At the PBEsol on r2SCAN+rVV10 geometries level, perovskite-phase BaTiO3 with La occupying 1 of the Ba sites and Sc occupying 1 of the Ti sites in 8 formula units (single SQS cell, stress σ = 0, SG R3m, pseudocubic setting with a ≤ b ≤ c) (remark: this method missed its lab check) shows an ion-clamped dielectric constant in the a direction of 5.84, a high-frequency dielectric constant along b of 5.84 and a clamped-ion dielectric constant in the c direction of 5.84. According to PBEsol on r2SCAN+rVV10 geometries, Ca-substituted perovskite SrTiO3 (4 Ca on Sr sites per 8 formula units) (one quasi-random atomic arrangement, (111) film strained +2% along both in-plane directions, symmetry P1, pseudo-cubic axes a, b, c from shortest to longest) (remark: this method missed its lab check) has an ion-clamped dielectric constant in the a direction of 5.99, a high-frequency dielectric constant along b of 5.85 and a clamped-ion dielectric constant in the c direction of 5.41. According to PBEsol, perovskite-phase SrZrO3 with Na occupying 1 of the Sr sites and F occupying 1 of the O sites in 8 formula units (lowest-energy configuration found, zero stress, space group Pm, pseudocubic axes with a ≤ b ≤ c) (remark: the same calculation in PBEsol on the r2SCAN+rVV10 structure missed its lab check) has an ion-clamped dielectric constant in the a direction of 4.61, a high-frequency dielectric constant along b of 4.58 and a clamped-ion dielectric constant in the c direction of 4.43. At the PBEsol on r2SCAN+rVV10 geometries level, a rutile cell of 16 TiO2 formula units with 1 Ti replaced with Gd and 1 H inserted interstitially (stress-free P1 cell, most stable atomic arrangement found, axes from the ideal rutile unit cell (a ≤ b)) (remark: this method missed its lab check; the rutile cell can't hold a distortion that may lower it) shows an ion-clamped dielectric constant in the a direction of 6.85, a high-frequency dielectric constant along b of 6.83 and a clamped-ion dielectric constant in the c direction of 8.01. According to PBEsol, BaTiO3 (perovskite, 8 f.u.) with 1 Bi-for-Ba and 1 Li-for-Ba substitutions (lowest-energy configuration found, zero stress, space group P4mm, pseudocubic axes with a ≤ b ≤ c) (remark: the same calculation in PBEsol on the r2SCAN+rVV10 structure missed its lab check) has an ion-clamped dielectric constant in the a direction of 6.14, a high-frequency dielectric constant along b of 6.14 and a clamped-ion dielectric constant in the c direction of 5.39. According to PBEsol on r2SCAN+rVV10 geometries, perovskite-phase BaTiO3 with Ta occupying 1 of the Ti sites and N occupying 1 of the O sites in 8 formula units (lowest-energy configuration found, zero stress, space group Cm, pseudocubic axes with a ≤ b ≤ c) (remark: this method missed its lab check) has an ion-clamped dielectric constant in the a direction of 5.99, a high-frequency dielectric constant along b of 5.99 and a clamped-ion dielectric constant in the c direction of 6.13. According to LDA, a perovskite superlattice with BaTiO3 and CaTiO3 layered parallel to the (110) plane (1 and 1 cation planes in turn, stress-free, space group Amm2, pseudocubic axes a ≤ b) (remark: the same calculation in PBEsol on the r2SCAN+rVV10 structure missed its lab check; functionals give different forms of the perovskite cell) has an ion-clamped dielectric constant in the a direction of 5.96, a high-frequency dielectric constant along b of 5.21 and a clamped-ion dielectric constant in the c direction of 5.94. At the PBEsol level, rutile TiO2 with 1 Zn for Ti and 1 W for Ti in 16 formula units (lowest arrangement found, stress-free, space group Fmm2, the ideal rutile cell's axes a ≤ b) (remark: the same calculation in PBEsol on the r2SCAN+rVV10 structure missed its lab check; its symmetry isn't settled) shows an ion-clamped dielectric constant in the a direction of 7.18, a high-frequency dielectric constant along b of 7.18 and a clamped-ion dielectric constant in the c direction of 8.34.